When a Ga dangling bond (backed by three As) with added F near the interface of Al2O3 on In0.5Ga0.5As(110) (1.1 Å into In$_{0.5}$Ga$_{0.5}$As from interface 1 (top (110) face of In$_{0.5}$Ga$_{0.5}$As, in contact with Al$_{2}$O$_{3}$)) is calculated with r2SCAN (remark: one site in one model; shallow levels aren't counted; a lower structure may be missing; the passivant also bonds to other atoms), the stable charge across the gap of In0.5Ga0.5As is 0.00 e.